{"compound": "Zn2BeS3", "space_group": "Imm2", "system": "at 3 GPa", "method": "LDA", "lowest optical-branch frequency at the BZ center (negative for an imaginary mode) [cm-1]": 91.91, "⟨ε_∞⟩": 5.980, "orientationally averaged refractive index in the long-wavelength limit": 2.445}
{"compound": "Cd2MgS2Te", "space_group": "P3m1", "system": "+4.5% biaxial strain in the (0001) plane", "method": "r2SCAN", "lowest optical-branch frequency at the BZ center (negative for an imaginary mode) [cm-1]": 35.37}
{"compound": "TiGaB", "space_group": "P-6m2", "system": "+1% biaxial strain in the (0001) plane, other dimensions held", "method": "HSE06", "lowest optical-branch frequency at the BZ center (negative for an imaginary mode) [cm-1]": 21.80}
{"compound": "Ga3Rh4Ge", "space_group": "P4/mmm", "method": "PBEsol", "lowest optical-branch frequency at the BZ center (negative for an imaginary mode) [cm-1]": 61.22}
{"compound": "RhAuMnHf", "space_group": "F-43m", "method": "PBEsol", "lowest optical-branch frequency at the BZ center (negative for an imaginary mode) [cm-1]": 86.93}
{"compound": "TiSc2Mg", "space_group": "P4/mmm", "method": "vdW-DF3-opt2", "lowest optical-branch frequency at the BZ center (negative for an imaginary mode) [cm-1]": 146.1}
{"compound": "TiHf2N2", "space_group": "R-3m", "system": "+1.12% shear strain between [0001] and [1-100]", "method": "r2SCAN", "lowest optical-branch frequency at the BZ center (negative for an imaginary mode) [cm-1]": 83.92}
{"compound": "full-Heusler SnMnCo2", "method": "PET-OMat-S (machine-learned potential)", "lowest optical-branch frequency at the BZ center (negative for an imaginary mode) [cm-1]": 203.4}
{"compound": "ordered Hf0.5Ti0.5Zn", "space_group": "P4mm", "system": "on the lattice of HfTiAg2", "method": "PET-MAD-S 1.6 (machine-learned potential)", "lowest optical-branch frequency at the BZ center (negative for an imaginary mode) [cm-1]": 116.9}
{"compound": "Al4In3P4Sb3", "space_group": "R3m", "method": "r2SCAN", "lowest optical-branch frequency at the BZ center (negative for an imaginary mode) [cm-1]": 25.07}
{"compound": "Hf2ZrN", "space_group": "Cmmm", "system": "-1.2% uniaxial strain along [010]", "method": "MACE-MPA-0 (machine-learned potential)", "lowest optical-branch frequency at the BZ center (negative for an imaginary mode) [cm-1]": 70.44}
{"compound": "Fe3Si", "space_group": "Fm-3m", "method": "HSE06", "remark": "doubtful", "lowest optical-branch frequency at the BZ center (negative for an imaginary mode) [cm-1]": 227.0}
{"compound": "NaKCsP", "space_group": "P-3m1", "method": "vdW-DF3-opt2", "remark": "doubtful: it relaxed to a cell whose proportions differ from the given one's by over 8%", "lowest optical-branch frequency at the BZ center (negative for an imaginary mode) [cm-1]": 46.52}
{"compound": "Ag4Pd2Y", "space_group": "I4/mmm", "method": "PET-OMAD-S (machine-learned potential)", "lowest optical-branch frequency at the BZ center (negative for an imaginary mode) [cm-1]": 61.41}
{"compound": "Cu5Co", "space_group": "Cmmm", "method": "HSE06", "lowest optical-branch frequency at the BZ center (negative for an imaginary mode) [cm-1]": 149.7}
{"compound": "Sc2GeSe", "space_group": "R-3m", "method": "MACE-MPA-0 (machine-learned potential)", "lowest optical-branch frequency at the BZ center (negative for an imaginary mode) [cm-1]": 132.5}
{"compound": "ordered Ba0.25Sr0.5Ca0.25Se", "space_group": "P2/m", "system": "-3% uniaxial strain along [100]", "method": "PET-OMAD-S+D3(BJ) (machine-learned potential)", "lowest optical-branch frequency at the BZ center (negative for an imaginary mode) [cm-1]": 57.61}
{"compound": "RuPtO4", "space_group": "Cmmm", "system": "+1.2% biaxial strain in the (001) plane", "method": "SevenNet-0 (machine-learned potential)", "lowest optical-branch frequency at the BZ center (negative for an imaginary mode) [cm-1]": 123.2}
{"compound": "ordered Ba0.25Sr0.75CuSb", "space_group": "C2/m", "method": "PET-OMat-S (machine-learned potential)", "lowest optical-branch frequency at the BZ center (negative for an imaginary mode) [cm-1]": 56.46}
{"compound": "Cd2KCsSPo2", "space_group": "Cm", "system": "+3.6% biaxial strain in the (001) plane", "method": "PBEsol", "lowest optical-branch frequency at the BZ center (negative for an imaginary mode) [cm-1]": 38.84}
{"compound": "L12 AgPt3", "space_group": "Pm-3m", "system": "+0.8% uniaxial strain along [001]", "method": "PBEsol", "lowest optical-branch frequency at the BZ center (negative for an imaginary mode) [cm-1]": 122.3}
{"compound": "MoTa3N4", "space_group": "P-6m2", "method": "PBEsol", "lowest optical-branch frequency at the BZ center (negative for an imaginary mode) [cm-1]": 155.0, "phonon contribution to the basal-plane electrical resistivity at 300 K [μΩ·cm]": 27.04, "phonon-limited resistivity along the c axis at 300 K [μΩ·cm]": 28.22, "λ_ep": 0.539, "electron MFP at 300 K [nm]": 6.011}
{"compound": "Cd2Zn3S3Se2", "space_group": "R3m", "method": "Hartree-Fock", "lowest optical-branch frequency at the BZ center (negative for an imaginary mode) [cm-1]": 33.76}
{"compound": "GePb2Te3", "space_group": "P-3m1", "system": "at 2 GPa", "method": "r2SCAN", "lowest optical-branch frequency at the BZ center (negative for an imaginary mode) [cm-1]": -33.07}